Calculations on B2 C2 Mg1 (Pnnm) with r2SCAN meta-GGA yield a largest principal value of the r2SCAN BTE lattice thermal conductivity tensor at 300 K of 82.01 W/(m·K). Calculations on O1 Zn2 Zr4(001) (P4/mmm) with r2SCAN meta-GGA yield a surface formation energy of 1.68 J m⁻². Calculations on Ce3 Pt3 Sb4 (I-43d) with HSE06 hybrid DFT yield a calculated direct gap E<sub>g</sub>^dir of 0.83 eV. Experiment gives Ce3 Pt3 Sb4 (I-43d) a band gap of 0.08 eV. With r2SCAN meta-GGA, we obtain for ordered Hf<sub>2</sub>Cd<sub>0.5</sub>Zn<sub>0.5</sub> (Cmmm) an E<sub>f</sub> of -0.12 eV atom⁻¹. Calculations on Al1 B2 Bi1 O6 (R-3) with r2SCAN meta-GGA yield a static relative permittivity of 16.8. With r2SCAN meta-GGA, we obtain for Al2 Mg1 Te4 (I-4) (temperature: 300, carriers: electrons, doping: 19) an AMSET n-type PF_best/PF_worst at 300 K and the optimal doping for the best axis of 1.1, a maximum n-type thermoelectric figure of merit at 300 K for an assumed κ<sub>L</sub> of 0.30, a conduction-band deformation potential of 1.6 eV and an ion-clamped dielectric constant passed to AMSET of 6.3. With r2SCAN meta-GGA, we obtain for Ca1 F6 Mn1 (R-3) a theoretical density of 3.13 g/cm^3, a signed distance to the hull of all other phases (positive above) of -38 meV atom⁻¹ and an atomisation energy per atom of 4.62 eV atom⁻¹. When it is measured, the density is 3.07 g/cm³ (LiSbF6 type, powder, X-ray density). With r²SCAN+U, we obtain for Ba1 Ni1 O5 Tm2 (Immm) a shear modulus G of 82 GPa and a modulus of elasticity in tension of 210 GPa. With r2SCAN meta-GGA, we obtain for Ag1 N1 Ni3 (Pm-3m) a largest atomic magnetic moment of 0.37 μ_B, a saturation magnetization of 0.26 T, an absolute value of the spin polarization at E<sub>F</sub> of 54 % and an energy change from FM to the most stable non-FM ordering of 13 meV per magnetic atom. Calculations on NaCl·H<sub>2</sub>O (Pmma) with rev-vdW-DF2 yield a V/N of 14.2 Å3/atom. Calculations on Cu2 S2 Se2 Si1 Zn1 (Pc) with HSE06 hybrid DFT yield a magnetic moment of 0.00 μB/atom. With r²SCAN, intrinsic part, bands filled at 300 K, we obtain for Sb3 Se4 (C2/m) a r2SCAN spin Hall conductivity with spin polarization parallel to the spin current of 28 ħ/e S/cm and a spin Hall conductivity σ<sub>SH</sub> from the r2SCAN meta-GGA of 25 ħ/e S/cm. Calculations on Ca1 O9 Zr4 (P4/n) with HSE06 hybrid DFT yield a magnetic moment of 0.00 μB/atom. With an optimally tuned hybrid (PBE-based), we obtain for Ga1 P1 S2 Se2 (P2<sub>1</sub>/c) a tuned short-range Hartree–Fock exchange fraction of 33.6 % and a Wannier spread Ω of the orbital used for tuning of 2.28 Å². With r²SCAN, with independent particles, we obtain for In1 Ni2 Zr2 (P4/mbm) an imaginary refractive index k of the film at 365 nm of 2.96 and a refractive index n of the film at 365 nm of 2.43. Calculations on NaCl-type YS with r2SCAN meta-GGA yield a theoretical density of 4.76 g/cm^3, a signed distance to the hull of all other phases (positive above) of -26 meV atom⁻¹, an atomisation energy per atom of 5.79 eV atom⁻¹ and a total density of states (TDOS) at E<sub>F</sub> of 0.45 per eV per atom. In experiments on YS (Fm-3m), the density is 4.95 g/cm³ (cubic, theoretical density).